Calculations on the neutral complex [In(CH2N5)2(OH)(H2O)3] in water (octahedral, singlet, ligand bound by 2 ring N; ligand, in any protonation state: 5-aminotetrazolate) with B3LYP-D4/C-PCM with 12 explicit outer waters yield a mean length of the bonds between In and the ligand's endocyclic N of 2.229 Å, a mean indium–oxygen distance for coordinated OH⁻ of 2.105 Å, a d_avg(In–OH₂) of 2.263 Å, a n_HB donated to outer-shell waters of 4 and a n_HB accepted from outer-shell waters of 8.